Rh6Sn4B (#194) | DFT-r2SCAN | formation energy from the elements -0.50 eV per atom
Ti4WC4N (#166) | DFT-r2SCAN | formation energy from the elements -1.00 eV per atom